DFT results

- Ni$_7$O$_{12}$Y (110) (Im-3): r2SCAN (remark: on the second side of (110), nearest to Ni and O) r2SCAN activation energy for dissociation of adsorbed H$_2$ 0.33 eV, dissociative adsorption barrier of gas-phase H$_2$ (r2SCAN) 0.14 eV, r2SCAN transition-state energy for H$_2$ dissociation 0.14 eV